First-principles data

product complex of the gas-phase ligand exchange Ni(acac)2 + AlH3 → NiH(acac) + AlH2(acac), triplet; acac: acetylacetonate
functional: ωB97X-D3(BJ)
r_Ni–Al (extra reactant–reactant bond): 2.69 Å
Mayer bond order of the extra nickel–aluminum bond connecting the two reactant fragments: 0.25
r_Ni–H (extra reactant–reactant bond): 1.69 Å
Mayer bond order of the extra nickel–hydrogen bond connecting the two reactant fragments: 0.42
r_O–Al (extra reactant–reactant bond): 1.98 Å
Mayer bond order of the extra oxygen–aluminum bond connecting the two reactant fragments: 0.39